Calculated properties

According to Boltzmann equation in r2SCAN+rVV10, CdGaSbTe [#160] has a share of the lattice thermal conductivity that is tunnelling between modes at 300 K by the Boltzmann equation in r2SCAN of 0.72 %, a ratio of the best direction's lattice thermal conductivity to the worst's at 300 K by the Boltzmann equation in r2SCAN of 1.26, a lattice thermal conductivity in its worst direction at 300 K by the Boltzmann equation in r2SCAN of 5.85 W/(m K), a mean width of the phonons, as a share of their frequency, at 300 K by the Boltzmann equation in r2SCAN of 1.27 % and a mean lattice thermal conductivity at 300 K by the Boltzmann equation in r2SCAN of 6.87 W/(m K).